compound	space group	system	functional	calculated smallest direct gap [eV]
cubic V-Mn-Al compound VMnAl$_2$	No. 216	uniaxial strain ∥ [110]: -1%	DFT-PBEsol	0.560